PBEsol ΔSCF on r2SCAN+rVV10 geometries run on low-cristobalite SiO2 (101) facet terminated by single silanols at 4.9/nm², C atom (in C6H19GaHfN3O2; bonded to 3 H and N; one of 6 alike) of the adsorbed product of the step Ga-O-H* + Hf(NMe2)4 → Ga-O-Hf(NMe2)3* + HNMe2 (earlier: GaMe3 binds at O-H and loses Me as CH4, then H2O replaces the grafted group's Me with OH, releasing CH4 (twice)), adsorbate coverage of 0.61 per nm² (remark: not checked against measurements; the product may have lower forms) finished: carbon 1s core-electron binding-energy shift relative to C bonded to 3 H and N in gaseous Hf(NMe2)4, averaged over 8 such atoms = 0.25 eV
RPBE + harmonic transition-state theory on rescaled rev-vdW-DF2 geometries and vibrations run on outward diffusion of H at the Ru(10-11) surface, the most weakly bound atom of an adsorbed layer of 10.6 H atoms/nm² (7 per cell), with the others left on the surface, from its most stable site up to 2.15 Å deep to that on the surface, no tunneling (remark: not checked against measurements; the saddle leads to a state with another adatom moved) finished: log₁₀ rate constant (s⁻¹) at 200 °C = 9.9, log₁₀ rate constant (s⁻¹) at 300 °C = 10.5, log₁₀ rate constant (s⁻¹) at 400 °C = 10.9
HSE06 run on sapphire (Al2O3), Hf-vacancy pair (Hf(Al)–Vac(Al)), charge +1, spin 3/2, about C1 symmetry, nucleus: O with 4 Al at 1.85 to 2.09 Å, 2.31 Å from the atom with the most spin (remark: the ground state is unsure) finished: ¹⁷O isotropic hyperfine coupling constant = -10.8 MHz, anisotropic ¹⁷O hyperfine coupling constant b (A∥ = a + 2b) = -7.81 MHz, ¹⁷O quadrupolar coupling constant CQ = 3.41 MHz, ηQ = 0.73, atomic spin population (Voronoi partitioning) = 0.134 electrons, site-projected net spin of s character (PAW sphere) = 0.005 electrons
PBEsol run on CaSi (Cmcm), O-vacancy pair (O(i)–Vac(Ca)) (remark: not checked against measurements; only metastable, as the same atoms are lower as a pair) finished: formation energy relative to the most stable O site in the extreme Ca-rich limit, where a native defect has zero formation energy = 3.65 eV, formation energy relative to the most stable O site in the extreme Si-rich limit, where a native defect has zero formation energy = 0.83 eV, relative formation energy of O (most stable site = 0) at chemical potentials midway between the two limits = 2.11 eV